First-principles data

crystal & symmetry & system & functional & ionization energy [eV] \\
\hline
WMo₃Se₈ & #187 & (0001) face, outermost layer Se, subsurface Mo, Se, Se, Mo, Se, Se and Mo, from the bulk band edges & r²SCAN+rVV10 & 5.15 \\
Cs2PtCl4 & P4/mmm & (100) surface, ending in half a plane of Cs over 2 Cl, from the bulk band edges & HSE06 & 5.11 \\
C₁₂H₉I₂N₃Pb & #9 & (201̄) face, outermost layer H, subsurface H and C₂I, from the bulk band edges & HSE06 & 5.68 \\
La₃NS₃ & #62 & (001) face, outermost layer a half layer of S, subsurface S, from the bulk band edges & HSE06 & 5.96 \\
AuAlS₂ & #194 & (101̄1) face, outermost layer a half layer of Al, subsurface S, from the bulk band edges & r2SCAN & 6.00 \\
lithium metagermanate & #36 & (100) face, outermost layer Li, subsurface O, from the bulk band edges & r2SCAN & 6.51 \\
β-lithium hexafluorotitanate(III) & - & (310) face, outermost layer Li, subsurface Li₂F₃, 3 F, Li and LiF₂, from the bulk band edges & HSE06 & 5.53 \\
GaAl₂N₃ & #8 & (111) face, outermost layer Ga₂AlN₃, subsurface Al₃N₃, from the bulk band edges & r2SCAN & 6.12 \\